First-principles data

r2SCAN+rVV10 predicts that the ligand transfer F* + SiCl3(CH3) → Cl* + SiFCl2(CH3), which hands Cl to a top Ga atom (originally bonded to 5 F) on 5-fold site on the GaF3(01-12) surface (surface area of 2.01 nm² per cell) (remark: not checked against measurements) has an energy of the most strongly bound state found (relative to the separated reactants) of -1.63 eV.